v2-sregTM gives SnGe5 [P2_1/m, monoclinic] (+1.5% isotropic strain within the (001) plane) an average DOS within approximately ±0.4 eV of the Fermi level of 0.061 states/eV per atom.

DFT (r2SCAN) predicts that Lu2AsTe [P3m1] has an average DOS within approximately ±0.4 eV of the Fermi level of 0.372 states/eV per atom and an energy per atom referenced to the P63/mmc atomic arrangement of 53.20 meV atom⁻¹.

DFT (LDA) gives LaB2C [R-3m, rhombohedral] an average DOS within approximately ±0.4 eV of the Fermi level of 0.302 states/eV per atom, a polycrystalline shear modulus in the Voigt-Reuss-Hill approximation of 106.5 GPa, a Young's modulus E in the Hill approximation of 259.9 GPa, an elastic stiffness c11 of 347.9 GPa, an elastic stiffness c12 of 70.37 GPa and an elastic stiffness c13 of 78.37 GPa.

DFT (PBEsol) gives La2Cu2ZnCd [P-3m1] an average DOS within approximately ±0.4 eV of the Fermi level of 0.748 states/eV per atom.

WC predicts that Hf3Ta2WN6 [P3m1] (+3% uniaxial strain along [11-20], other dimensions held) has an average DOS within approximately ±0.4 eV of the Fermi level of 0.345 states/eV per atom.

DFT (r2SCAN) predicts that NpC6 [P4/mmm] (remark: not the ground state) has an average DOS within approximately ±0.4 eV of the Fermi level of 0.364 states/eV per atom and a maximum local spin moment of 3.766 Bohr magnetons.

DFT (PBEsol) predicts that Cr6SnSi [P-3] has an average DOS within approximately ±0.4 eV of the Fermi level of 0.817 states/eV per atom and an energy per atom referenced to the Pm-3 atomic arrangement of -16.91 meV atom⁻¹.

hybrid DFT (HSE06) gives Ta4ReTe10 [Cm, monoclinic] an average DOS within approximately ±0.4 eV of the Fermi level of 0.347 states/eV per atom.